Simulation summary

Q: What does r2SCAN meta-GGA give for manganese on a lattice site in Nb [Im-3m, #229]?
A: The Bader charge on Mn is -0.35 e, the local magnetic moment on Mn is 3.40 Bohr magnetons, the relaxation volume ΔV_rel is -3.5 Å3 and the minimum Mn-Nb distance is 2.86 angstrom.